Computed values

Compound & Symmetry & Case & Theory & Computed min. direct gap [eV] \\
\hline
CdZnTe2 & P-4m2 & -2% biaxial strain in the (001) plane & HSE06@PBE & 1.464 \\